Computed values

HCl-adsorbed a-Al₂O₃ (14.4 HCl/nm², initially bare surface), removal of one surface atom as H2O(g), cell area 1.11 nm²
functional: HSE06//r2SCAN+rVV10
remark: not checked against measurements; a rebuilt layer, which a real surface needn't reach; an upper bound; one patch of a glass that a learned potential made
ΔE_removal at the most favorable site found, with any ligands drawn from the surface: 1.01 eV

AlN(10-10), with one OH on each top Al and one H on each top N, after replacing 6.5 OH per nm² by Cl, removal of one surface atom as AlCl3(g), cell area 0.93 nm²
functional: r2SCAN+rVV10
remark: not checked against measurements; an upper bound; the starting surface has a lower form
ΔE_removal at the most favorable site found, with any ligands drawn from the surface: 6.46 eV

initially bare Pt(110), after adsorbing 9.2 Cl per nm², removal of one surface atom as PtCl(g), 0.87 nm² cell
functional: r2SCAN+rVV10
remark: not checked against measurements; an upper bound; its electronic state is in doubt
ΔE_removal at the most favorable site found, with any ligands drawn from the surface: 5.24 eV

bare Si0.5Ge0.5(100), with buckled dimers (p(2×2)), removal of one surface atom as Si(g), cell area 1.23 nm²
functional: HSE06//r2SCAN+rVV10
remark: not checked against measurements; an upper bound; one random arrangement of the alloy
ΔE_removal at the most favorable site found, with any ligands drawn from the surface: 5.53 eV